Compound  Case  Theory  Remark  Result
the aqueous cleavage of the Ge-O bond of Ge(OH)3-OGe(OH)3 (a cluster model of GeO2) by acid hydrolysis with H3O⁺  1 further explicit water, etchant at 1 mol/L, associative path  PBE0-D3(BJ)/SMD//B3LYP-D4  this method missed its lab check; the change with temperature is unreliable; with so few waters the barrier may be far off  per-bond log10 TST rate (rate in s⁻¹) for 1 M etchant at T = 80 °C 3.8; per-bond log10 TST rate (rate in s⁻¹) for 1 M etchant at T = 160 °C 3.9
aqueous Al-N scission with HF as the etching species (AlF2(H2O)-NHAl(OH)2(H2O) cluster for AlN)  3 additional explicit water molecules, 1 M etchant, pathway in which the metal first binds the incoming group  PBE0-D3(BJ)/SMD//B3LYP-D4  this method missed its lab check; the change with temperature is unreliable; the metal has fewer neighbors than in many solids, so may react far more easily than its film; the metal may hold too few waters; ωB97M-V's barriers on metals are below measured ones; forms with a further bridge, which can be much lower, were left out  per-bond log10 TST rate (rate in s⁻¹) for 1 M etchant at T = 80 °C 7.3
aqueous W-O scission with HBr as the etching species (WO2(OH)-OWO2OH cluster for WO3)  pathway with the new ligand coordinating to the metal first, 3 additional explicit waters, preformed etchant complex at 1 mol/L  ωB97M-V/C-PCM//B3LYP-D4  this method missed its lab check; the change with temperature is unreliable; the metal has fewer neighbors than in many solids, so may react far more easily than its film; the metal may hold too few waters; ωB97M-V's barriers on metals are below measured ones; forms with a further bridge, which can be much lower, were left out  log10(k_Eyring/s⁻¹) per bond at 80 °C with 1 mol/L pre-associated etchant 3.1
H2O2 oxidation of the Si-Si bond in SiF3-SiF3, a cluster model of silicon, in water  reactants plus 3 explicit H2O, etchant conc. 1 M, multistep oxidative route  PBE0-D3(BJ)/SMD//B3LYP-D4  this method missed its lab check; the change with temperature is unreliable  per-bond log10 TST rate (rate in s⁻¹) for 1 M etchant at T = 80 °C 8.5
the aqueous cleavage of the Si-Ge bond of SiH2(GeH3)-GeH3 (a cluster model of SiGe) by water  2 further explicit waters, in pure water, direct path with no adduct  LC-ωPBE-D3(BJ)/SMD//B3LYP-D4  this method missed its lab check; the change with temperature is unreliable; rough, as its top isn't a saddle; ωB97M-V's barriers for Ge and SiGe are far above those from measured etch rates  common logarithm of the transition-state theory (TST) rate per bond per second in pure water at 80 °C -10.1; common logarithm of the transition-state theory (TST) rate per bond per second in pure water at 160 °C -7.3
Si(SiH3)(SnH3)(OH)-H + HF2⁻ (aqueous Si-H cleavage, SiGeSn cluster model)  1 M etchant, 3 more waters treated explicitly, associative channel  r²SCAN-D4/SMD//B3LYP-D4  this method missed its lab check; the change with temperature is unreliable  per-bond log10 TST rate (rate in s⁻¹) for 1 M etchant at T = 80 °C 3.7
H3O⁺-assisted cleavage of the Si–N bond by HF in water for the SiF3-NHSi(CH3)3 cluster model of SiCN  3 additional explicit water molecules, 1 M preassociated etchant, associative pathway  PBE0-D3(BJ)/SMD//B3LYP-D4  this method missed its lab check; the change with temperature is unreliable; another path, with a much lower barrier, may be taken instead; ωB97M-V's Si-N barriers are far below those from measured etch rates  log10(k_Eyring/s⁻¹) per bond at 80 °C with 1 mol/L pre-associated etchant 3.5
the aqueous cleavage of the Ti-N bond of TiF3-NHTi(OH)3 (a cluster model of the oxidised surface of a nitride of Ti) by HCl  3 further explicit waters, etchant at 1 mol/L, its parts already together, a path on which the metal first binds the new group  r²SCAN-D4/SMD//B3LYP-D4  this method missed its lab check; the change with temperature is unreliable; the metal has fewer neighbors than in many solids, so may react far more easily than its film; the metal may hold too few waters; ωB97M-V's barriers on metals are below measured ones; forms with a further bridge, which can be much lower, were left out  log10(k_Eyring/s⁻¹) per bond at 80 °C with 1 mol/L pre-associated etchant 7.6
hydrolytic cleavage of the silicon–oxygen bond of the SiO2 model compound SiF3-OSi(OH)3 by H3O⁺ in aqueous acid  without additional explicit water molecules, etchant 1 mol L⁻¹, associative route  r²SCAN-D4/SMD//B3LYP-D4  this method missed its lab check; the change with temperature is unreliable; with so few waters the barrier may be far off  per-bond log10 TST rate (rate in s⁻¹) for 1 M etchant at T = 80 °C -4.3; per-bond log10 TST rate (rate in s⁻¹) for 1 M etchant at T = 160 °C -2.2
aqueous oxidation of the Si-As bond of SiH2(OH)-AsH2 (a cluster model of arsenic-doped silicon) by H2O2 with HF  1 mol dm⁻³ preassociated etchant, 3 further water molecules treated explicitly, oxidation in more than one elementary step  LC-ωPBE-D3(BJ)/SMD//B3LYP-D4  this method missed its lab check; the change with temperature is unreliable  log10(k_Eyring/s⁻¹) per bond at 80 °C with 1 mol/L pre-associated etchant -2.4
Si–H bond of SiH2(GeH3)–H, a SiGe cluster model, cleaved by water with NH3 assisting, in water  1 M etchant, 3 more waters treated explicitly, associative channel  r²SCAN-D4/SMD//B3LYP-D4  this method missed its lab check; the change with temperature is unreliable  per-bond log10 TST rate (rate in s⁻¹) for 1 M etchant at T = 80 °C -0.2
the aqueous cleavage of the Si-Ge bond of SiF3-Ge(SiH3)3 (a cluster model of SiGe) by water  3 further explicit waters, in pure water, associative path  PBE0-D3(BJ)/SMD//B3LYP-D4  this method missed its lab check; the change with temperature is unreliable; ωB97M-V's barriers for Ge and SiGe are far above those from measured etch rates  common logarithm of the transition-state theory (TST) rate per bond per second in pure water at 80 °C 3.4; common logarithm of the transition-state theory (TST) rate per bond per second in pure water at 160 °C 3.7